Formula & Functional & Remark & Perpendicular height of the Ti atom above the sheet's outermost atomic plane for q = -2 [Å] & Ti Bader charge, charge state -2 [e] \\
\hline
adsorbed Ti atom on suspended monolayer SnSe with the puckered, black-phosphorus-like structure & DFT-HSE06 & the same atoms are lower as another defect; such sites, shapes and spins missed their lab check & 0.07 & 1.14 \\